According to DFT (LDA), niobium on the molybdenum site (Nb_Mo) (site 1 of 2) in molybdenum mononitride [P63/mmc] (1/16 substitution) has a mean density of states in a window of roughly ±0.4 eV centred on EF of 0.373 states/eV per atom.

According to r2SCAN+rVV10, bismuth on the hafnium site (Bi_Hf) (site 2 of 2) in Hf3ZrN4 [Imm2] (16.7% Bi substitution) has a mean density of states in a window of roughly ±0.4 eV centred on EF of 0.259 states/eV per atom.